First-principles data

1. In4GaSb5 [I-4m2, No. 119]: MACE-MPA-0 (machine-learned potential) bulk modulus 42 GPa
2. Nb4V2C3 (110) [C2/m, No. 12], thickness t = 12.0 Å: MACE-MPA-0 (machine-learned potential) surface energy 2.7 J/m²
3. HfZrO4 [Pc], neutral O vacancy (site 2 of 4), 24-atom cell, from the pure elements: SevenNet-l3i5 (machine-learned potential) defect formation energy 6.7 eV
4. poitevinite (H2CuSO5): r2SCAN0 computed gap between filled and empty levels 5.378 eV, largest spin moment on one atom 0.822 μB